When orthorhombic TlSc2F7 (space group Cmmm) is calculated with HSE06, the computed electronic band gap is 6.2 eV.

When hexagonal GdPt2Sn (space group P63/mmc) is calculated with r2SCAN, the magnetic polarization J is 1.02 T and the spin polarization at EF is -5 %.